Simulation summary

Al6 Mg5 O14 in No. 2 by a fit to the RPA's screening (on r2SCAN's bands) => screening parameter 1.45 Å⁻¹
ZnSnO2 in Pmn21 by r2SCAN+rVV10 => crystallographic density Dx 5.67 g/cm3, E_compound − E_competing phases 82 meV per atom, energy of cohesion 4.19 eV atom⁻¹
MgAlAsSe in R3m by r2SCAN+rVV10 => modulus of elasticity in shear 28 GPa, Young modulus 72 GPa
Cu2 Ge1 O3 in No. 36 by GGA-PBEsol => atomic volume 12.4 Å³ per atom
In2 O9 Rh1 V1 Zn2 in No. 8 by HSE => calculated direct gap Eg^dir 2.70 eV, crystallographic density Dx 6.41 g/cm3, E_compound − E_competing phases 40 meV per atom
B3 Hf2 in No. 63, start: r²SCAN by G₀W₀@r2SCAN => G0W0 electron lifetime at 2 eV 14.6 fs, single-shot GW inelastic MFP of excited electrons at 2 eV 10.2 nm, hot-hole lifetime at 2 eV (G0W0) 8.9 fs, hole λ_inel (2 eV, G₀W₀) 2.9 nm, single-shot GW inelastic MFP of excited electrons at 5 eV 2.2 nm
F2 Mo3 O7 in No. 5 by r²SCAN => atomic volume 14.0 Å³ per atom
Cr3 O6 V1 in No. 148 by r2SCAN+U+rVV10 => modulus of elasticity in shear 114 GPa, Young modulus 296 GPa
La3 Ni2 S7 in No. 139 by r²SCAN => highest magnetic moment on any atom 0.70 μ_B, Js 0.00 T, magnitude of the spin polarization at the Fermi level 0.00 %, energetic preference for ferromagnetism over the lowest-lying alternative ordering -38.8 meV per magnetic atom
Ag1 As1 Ga2 S2 in No. 115, bands: hse06, direction: fastest, kelvin: 300, field: 100, length: 50 by ensemble Monte Carlo (on r2SCAN's valleys corrected by HSE06) => peak electron drift velocity 1.88 10⁷ cm/s, electric field to reach 90% of the maximum electron drift velocity 17 kV/cm, electric field at peak electron drift velocity 24 kV/cm, electron velocity roll-off from the peak field Ep to 2E_p 28 %, electron vd (100 kV/cm) 0.94 10⁷ cm/s, average energy per electron in an electric field of 100 kV/cm 0.646 eV
rhombohedral nickel trifluoride in No. 167 by r²SCAN => E_form -1.94 eV atom⁻¹
BaHgCdSb2 in Pnma, temperature: 300 by Boltzmann equation in r2SCAN+rVV10 => mean κ_lat at T = 300 K obtained by solving the phonon Boltzmann equation with r2SCAN force constants 0.52 W m⁻¹ K⁻¹, smallest principal value of the lattice thermal conductivity tensor at 300 K from the Boltzmann transport equation with r²SCAN 0.33 W m⁻¹ K⁻¹, ratio of largest to smallest principal lattice thermal conductivity at 300 K from the phonon Boltzmann equation at the r²SCAN level 2.17, average phonon broadening relative to mode frequency at 300 K from the BTE with the r2SCAN functional 4.73 %, relative coherence contribution to the lattice thermal conductivity at 300 K (BTE, r2SCAN) 22.09 %